Calculations on monoclinic CdZnGe2N4 (space group Pc) with PBEsol0 (remark: doubtful: it includes the strain energy of another functional's geometry) yield a mixing enthalpy with respect to Pna21 ZnGeN2 and Pna21 CdGeN2 of 15.84 meV per atom.

With DFT-r2SCAN, we obtain for triclinic Cd3ZnGe4N8 (space group P1) a mixing enthalpy with respect to Pna21 ZnGeN2 and Pna21 CdGeN2 of 15.84 meV per atom.